Simulation summary

a bilayer of α-In2Se3-type In2S3 (fourfold side up) on α-In2Se3-type In2S3 (fourfold side down) sliding from AbBcA BaCcB to AbBcA CbAaC stacking (-2% equibiaxial strain, bottom-up stacking notation, uppercase anions) was studied in r2SCAN+rVV10 (remark: not checked against measurements; a layer's own planes slip at some shifts, so it may keep its form only by symmetry; a change to the β form may be easier than sliding), where its sliding energy barrier equals 18.19 meV per unit cell and its areal sliding energy barrier equals 1.462 meV Å⁻².